{"compound": "amorphous InGaZnO_x (In/Ga/Zn molar ratio 5/1/3)", "system": "In atom (bonded to 6 O; to 5 O without the defect; 3.60 Å from the defect) at an O vacancy (charge 0; the missing O was bonded to 3 In and 1 Ga; nearest metals In at 2.0 Å, In at 2.1 Å, In at 2.3 Å, Ga at 2.6 Å and In at 3.5 Å)", "method": "HSE06 on r²SCAN geometries", "remark": "such values missed their lab check, which had only other elements; a learned potential made the glass; it may ionize in a larger cell", "quadrupole coupling constant C_Q of ¹¹⁵In [MHz]": -333}
{"compound": "gas-phase dissociative electron attachment e⁻ + SiMe2(OtBu) → SiMe(OtBu) + CH3⁻", "method": "B2GP-PLYP-D3(BJ)//ωB97X-D3(BJ)", "remark": "not checked against measurements", "thermodynamic energy threshold E_thr at 0 K [eV]": 2.25}
{"compound": "gas-phase dissociation Zr(NHMe)(OMe)3⁻ → Zr(NHMe)(OMe)2 + OCH3⁻", "method": "ωB97M-V//ωB97X-D3(BJ)", "remark": "not checked against measurements; the ion is at best metastable", "D(0 K) [eV]": 2.88}
{"compound": "amorphous indium gallium oxide with an atomic In:Ga ratio of 3:1", "system": "O atom (neighbours Ga at 1.81 Å (which has 4 O), Ga at 1.99 Å (5 O), In at 2.10 Å (6 O)), melt-quench model no. 2, without defects, 1 eV smearing, energy calibration from the experimental ZnO peak position", "method": "r²SCAN with half a core hole", "remark": "such values missed their lab check; a learned potential made the glass", "O K-edge XANES onset energy at σ = 0.25 Mb [eV]": 532.13, "absorption-weighted mean photon energy ⟨E⟩ at the O K edge from 528 to 548 eV [eV]": 538.91, "O K-edge NEXAFS peak position (1st of 3) [eV]": 535.0, "absorption peak position E_peak at the O K edge (peak 2 of 3) [eV]": 537.7, "photon energy at the 3rd of 3 O K-edge absorption maxima [eV]": 540.3}
{"compound": "Co/Cu(100) (single adatom, 3% biaxial tensile strain)", "method": "transition-state theory on r²SCAN+rVV10", "remark": "not checked against measurements; the prefactor is assumed, and may be tenfold off", "surface exchange rate per path for the adatom at 25 °C [s⁻¹]": 100, "surface exchange rate per path for the adatom at 100 °C [s⁻¹]": 13000, "surface exchange rate per path for the adatom at 250 °C [s⁻¹]": 3.6e+06, "surface exchange rate per path for the adatom at 400 °C [s⁻¹]": 7.9e+07}
{"compound": "amorphous indium zinc oxide with an atomic In:Zn ratio of 1:3", "system": "Zn atom (bonded to 4 O at 1.92 to 2.06 Å), melt-quench model no. 1, without defects", "method": "HSE06 on r²SCAN geometries", "remark": "such values missed their lab check; a learned potential made the glass", "⁶⁷Zn quadrupole coupling constant (C_Q) [MHz]": 15.0}
{"compound": "the second transition state in the aqueous cleavage of the Si-O bond of Si(CH3)3-OSi(OH)3 (a cluster model of a silylated oxide or low-k film) by HO2⁻ (keeping its O-O bond)", "system": "3 further explicit waters, etchant at 1 mol/L, associative path; at this point: Si-O breaks", "method": "ωB97M-V/SMD//B3LYP-D4", "Si–O(leaving group) Wiberg bond index": 0.20, "IAO atomic charge at the Si centre [e]": 1.52, "charge of the departing O atom in the intrinsic atomic orbital basis [e]": -1.03}
{"compound": "the gas-phase reaction MoO2Cl2 + C6H5OH → MoO(OC6H5)(OH)Cl2", "system": "second reactant: a molecular model of a phenolic hydroxyl; surface modeled: an oxidised carbon mask, or a resist", "method": "PW6B95-D3(BJ)//ωB97X-D3(BJ)", "remark": "not checked against measurements", "ΔH_r(T = 298 K) [kJ mol⁻¹]": -25.2}
{"compound": "orthorhombic La2Zn5Pb", "space_group": "No. 63", "system": "DFT-r2SCAN optimised structure, a_0 < c_0 < b_0", "method": "LAK", "specific Sharvin conductance, (001) plane [×10¹⁵ S/m²]": 0.249, "specific Sharvin conductance, (100) plane [×10¹⁵ S/m²]": 0.378, "specific Sharvin conductance, (010) plane [×10¹⁵ S/m²]": 0.176, "specific Sharvin conductance, (110) plane [×10¹⁵ S/m²]": 0.368, "specific Sharvin conductance, (101) plane [×10¹⁵ S/m²]": 0.356, "specific Sharvin conductance, (011) plane [×10¹⁵ S/m²]": 0.235}
{"compound": "N_O in amorphous In-Ga-Zn-O (In:Ga:Zn = 3:2:1)", "system": "in place of an O atom that was bonded to Ga at 1.85 and 1.88 Å and In at 2.20 Å, Fermi level at the bottom of the conduction band, with 1/2 N2 and 1/2 O2 as references", "method": "HISS", "remark": "a learned potential made the glass; not checked against measurements, and a related check on crystals missed; one site in one model", "formation energy in charge state +1 [eV]": 6.12, "formation energy in charge state -1 [eV]": 3.98}
{"compound": "AlN(0001) slab in which three of every four top aluminum atoms carry NH2 and the fourth carries NH3", "system": "reaction Ru(tmm)(CO)3 → Ru(tmm)(CO)2* + CO (Ru(tmm)(CO)3 = tricarbonyl(trimethylenemethane)ruthenium), simulation cell cross-section 1.00 nm²", "method": "optB88-vdW//r²SCAN+rVV10", "remark": "not checked against measurements; the polar slab has an unscreened field", "ΔE, separated reactants → adsorbed products [eV]": 0.39, "ΔE_rxn (separated reactants → separated products) [eV]": 0.62, "desorption energy E_des of the gas-phase product [eV]": 0.23}
{"compound": "dehydrated a-SiO2 (strained, exposed Si sites, 1.4 free OH nm⁻²)", "system": "C atom (in C2H4O; bonded to H, O and C, and to O of the surface) of reacted MeCHO (inserted into a surface Si-O bond), 0.69 nm⁻² coverage", "method": "HSE06 ΔSCF on r²SCAN+rVV10 geometries", "remark": "its lab check passed, but had no case like this; one small patch, and a learned potential made the glass; the surface is metastable, as it has a lower form; other products may be lower", "C 1s core-electron binding energy (CEBE) from the adsorbate-free substrate's vacuum level on a scale anchored to one measured line [eV]": 294.03}
{"compound": "amorphous InGaZnO4 with a low mass density of 5.53 g cm⁻³", "system": "O atom (bonded to 1 In, 1 Ga and 1 Zn; 3.41 Å from the defect) at an O vacancy (charge 0; the missing O was bonded to 1 In, 1 Ga and 2 Zn; nearest metals In at 1.9 Å, Zn at 2.0 Å, Zn at 2.2 Å, Ga at 2.3 Å and Zn at 3.6 Å)", "method": "r²SCAN", "remark": "such values missed their lab check; a learned potential made the glass", "C_Q(¹⁷O) [MHz]": 5.52, "quadrupolar asymmetry": 0.30}
{"compound": "gaseous Ta(NtBu)(NH2)", "system": "name: amido(tert-butylimido)tantalum", "method": "ωB97M-V//ωB97X-D3(BJ)", "ΔE for cation relaxation from the neutral equilibrium structure [eV]": -0.13, "E(anion, optimized) − E(anion, neutral geometry) [eV]": -0.30}
{"compound": "cyclo[CH(SiH)CHCHCHCH] adsorbed on Sc/Si-terminated ScSi(010) (axes c < a < b)", "method": "RPBE//rev-vdW-DF2", "remark": "the same calculation in rev-vdW-DF2 missed its lab check; the program warned about an electronic state", "formation energy referenced to gas-phase SiH4, CH4 and H2 [eV]": 6.27}
{"compound": "reaction [GaF2(H2O)4]⁺ + F⁻ ⇌ [GaF3(H2O)3] + H2O in aqueous solution", "method": "r²SCAN-D4/SMD//B3LYP-D4 with 12 explicit outer waters", "remark": "the same calculation in ωB97M-V/SMD missed its lab check; the method's mean absolute error on like measurements is 1.9 log units", "log10 of the complex formation constant at 25 °C": 3.1}
{"compound": "BBr adsorbed on W(110)", "method": "optB88-vdW//rev-vdW-DF2", "remark": "the same calculation in rev-vdW-DF2 missed its lab check", "formation energy referenced to gas-phase BH3, HBr and H2 [eV]": -2.55}
{"compound": "bare anatase TiO2(101)", "system": "recoil ejection of O from the surface, O bonded to 3 Ti atoms of the slab and 0.64 Å lower than the highest atom, initial velocity along the outward normal, 1.16 nm² supercell, T = 0 K", "method": "HSE06 on r²SCAN geometries", "remark": "not checked against measurements", "vertical dissociation energy for removing a neutral oxygen atom at fixed geometry [eV]": 8.51}
{"compound": "gas-phase reaction BBr3 + H2O → BBr2(OH) + HBr", "method": "transition-state theory on r²SCAN-D4//PBE0-D3(BJ)", "remark": "not checked against measurements; the barrier from the reactants' complex may be much higher", "log10 of the reaction frequency per molecule (s⁻¹) in 100 Pa of co-reactant at 200 °C": 1.2, "log10 of the reaction frequency per molecule (s⁻¹) in 100 Pa of co-reactant at 300 °C": 1.5, "log10 of the reaction frequency per molecule (s⁻¹) in 100 Pa of co-reactant at 400 °C": 1.7}
{"compound": "fragmentation of surface-bound Mo(NH2)F into surface-bound MoF and NH2 on the (001) face of beta-Mo2N terminated by molybdenum and nitrogen", "method": "optB88-vdW//rev-vdW-DF2", "remark": "this method puts whole depositions too far uphill", "ΔE_r (each adsorbed species calculated separately) [eV]": 0.57}
{"compound": "Ru(0001) with one atom added on the surface", "system": "reaction Ru(hfac)3* → Ru(hfac)3(g) at the added Ru atom (originally bonded to 3 Ru), 1.57 nm^2 surface supercell", "method": "r²SCAN+rVV10", "remark": "not checked against measurements; crowded by its periodic images; its electronic state is in doubt", "desorption energy (E_des) of the etch product [eV]": 5.52}
{"compound": "2H-WSe2", "space_group": "No. 194", "system": "tantalum interstitial defect (Ta_i)", "method": "DD-RSH-CAM", "remark": "a lower state may be missing; a charge may not be stable; a further charge may be stable; this method missed its lab check", "lowest charge state that is stable [e]": -2}
{"compound": "amorphous Al2O3 film surface with an areal OH density of 7.2/nm²", "system": "reaction C5H15N2OSi* + H* → C5H16N2OSi at a full inhibitor layer of tris(dimethylamino)(methyl)silane (bound by SiMe(NMe2)3 + H* → SiC5H15N2* + C2H7N; 1.8 per nm²), simulation cell cross-section 1.11 nm²", "method": "transition-state theory on ωB97M-V//r²SCAN+rVV10", "remark": "r2SCAN+rVV10 missed its lab check on layers' densities and losses; one patch of a glass that a learned potential made; the slab has a lower form", "log10 of the net rate per site in s⁻¹ at 150 °C, ignoring competing reactions": -2.7, "log10 of the net rate per site in s⁻¹ at 250 °C, ignoring competing reactions": 1.7, "log10 of the net rate per site in s⁻¹ at 350 °C, ignoring competing reactions": 4.6, "log10 of the net rate per site in s⁻¹ at 450 °C, ignoring competing reactions": 6.8}
{"compound": "pair of neutral Mn and I atoms in vacuum", "system": "lowest electronic state found, relative to the separated-atom limit", "method": "scalar-relativistic CCSD(T)", "remark": "not checked against measurements; less sure, as one determinant describes the pair poorly", "pair interaction energy at an interatomic distance of 1.8 Å [eV]": 5.032, "pair interaction energy at an interatomic distance of 2 Å [eV]": 0.929}